{"formula": "GdY3Sc4O12", "sg": "Pm", "xc": "SCAN+rVV10", "max. atomic spin moment m_s [Bohr magnetons]": 6.836}